Computed values

decomposition of surface-bound CH2CHO to surface-bound CH2CO and hydrogen adatom on Pt(111) / harmonic transition-state theory on r2SCAN+rVV10//rev-vdW-DF2 (remark: the same calculation in rev-vdW-DF2 missed its lab check on barriers) / log₁₀ of the forward rate constant k_f (s⁻¹) at 200 °C 10.8 / log₁₀ of the forward rate constant k_f (s⁻¹) at 300 °C 11.2 / log₁₀ of the forward rate constant k_f (s⁻¹) at 400 °C 11.5 / log10 of the reverse rate constant in s⁻¹ at 300 °C, per site at unit coverages 3.6
reaction Ru(dmbd)(CO)3* + O* → Ru(dmbd)(CO)2* + CO2* on Ru(10-15), dmbd: 2,3-dimethylbutadiene / harmonic transition-state theory on RPBE//rev-vdW-DF2 (remark: the barrier may be far too high, as the path may not begin at the reactant's lowest pose; only an estimate, as no saddle converged) / log10 of the forward rate constant in s⁻¹ at 200 °C, per site at unit coverages -0.5 / log10 of the forward rate constant in s⁻¹ at 300 °C, per site at unit coverages 1.9 / log10 of the forward rate constant in s⁻¹ at 400 °C, per site at unit coverages 3.7
CCHCCH(O)CH2CH2CC(ads) → CCCH2CH2CH(C)O(ads) + CHC(ads) on Ir(100) / harmonic transition-state theory on RPBE//rev-vdW-DF2 / log₁₀ of the forward rate constant k_f (s⁻¹) at 200 °C -1.2 / log₁₀ of the forward rate constant k_f (s⁻¹) at 300 °C 1.3 / log₁₀ of the forward rate constant k_f (s⁻¹) at 400 °C 3.2 / log10 of the reverse rate constant in s⁻¹ at 300 °C, per site at unit coverages -1.9
the reaction SiCl3OH* → SiCl2OH* + Cl* on Mo/Si-terminated tetragonal MoSi2(110) / harmonic transition-state theory on r2SCAN+rVV10//rev-vdW-DF2 (remark: the same calculation in rev-vdW-DF2 missed its lab check on barriers) / log₁₀ of the forward rate constant k_f (s⁻¹) at 200 °C 12.4 / log₁₀ of the forward rate constant k_f (s⁻¹) at 300 °C 12.4 / log₁₀ of the forward rate constant k_f (s⁻¹) at 400 °C 12.4 / log10 of the reverse rate constant in s⁻¹ at 300 °C, per site at unit coverages 8.6 / log10 of the reaction probability per incident gas molecule at 300 °C 0.0
dissociation Al(C2H5)2(acac)* → Al(C2H5)2* + acac* on the Al/Ru-terminated RuAl(110) surface, acac: acetylacetonate / harmonic transition-state theory on rev-vdW-DF2 (remark: this method missed its lab check on barriers) / log₁₀ of the forward rate constant k_f (s⁻¹) at 200 °C 6.7 / log₁₀ of the forward rate constant k_f (s⁻¹) at 300 °C 7.9 / log₁₀ of the forward rate constant k_f (s⁻¹) at 400 °C 8.8 / log10 of the reverse rate constant in s⁻¹ at 300 °C, per site at unit coverages 12.3 / log10 of the reaction probability per incident gas molecule at 300 °C 0.0
AlCl2* + NiCl2* → AlCl3* + NiCl* step on the (10-11) surface of Ni2Al3 with Al termination / harmonic transition-state theory on rev-vdW-DF2 (remark: this method missed its lab check on barriers; the path may rise further; only an estimate, as no saddle converged) / log10 of the forward rate constant in s⁻¹ at 200 °C, per site at unit coverages 6.9 / log10 of the forward rate constant in s⁻¹ at 300 °C, per site at unit coverages 7.9 / log10 of the forward rate constant in s⁻¹ at 400 °C, per site at unit coverages 8.5 / log10 of the reverse rate constant in s⁻¹ at 300 °C, per site at unit coverages 5.3
reaction Si2H6* → 2 SiH3* on Ni/Si-terminated NiSi(111) precovered with 1.9 acac per nm², 1.54 nm² cell, acac: acetylacetonate / harmonic transition-state theory on r2SCAN+rVV10//rev-vdW-DF2 (remark: the same calculation in rev-vdW-DF2 missed its lab check on clean surfaces' barriers; the path may rise further; only an estimate, as no saddle converged) / log₁₀ of the forward rate constant k_f (s⁻¹) at 200 °C 7.1 / log₁₀ of the forward rate constant k_f (s⁻¹) at 300 °C 7.6 / log₁₀ of the forward rate constant k_f (s⁻¹) at 400 °C 8.0 / log10 of the reverse rate constant in s⁻¹ at 300 °C, per site at unit coverages -3.2 / log10 of the probability of reaction per impinging gas molecule at 300 °C, provided the layer does not block it -3.8
elementary step Al(C2H5)3Cl(ads) + ZrCl3(ads) → Al(C2H5)2Cl(ads) + Zr(C2H5)Cl3(ads) on Al-terminated D0_23 ZrAl3(110) / harmonic transition-state theory on optB88-vdW//rev-vdW-DF2 (remark: the same calculation in rev-vdW-DF2 missed its lab check on barriers; the saddle is only one stage's, and another may be higher; DFT didn't follow the whole path) / log10 of the forward rate constant in s⁻¹ at 200 °C, per site at unit coverages 8.7 / log10 of the forward rate constant in s⁻¹ at 300 °C, per site at unit coverages 9.2 / log10 of the forward rate constant in s⁻¹ at 400 °C, per site at unit coverages 9.6 / log10 of the reverse rate constant in s⁻¹ at 300 °C, per site at unit coverages 2.5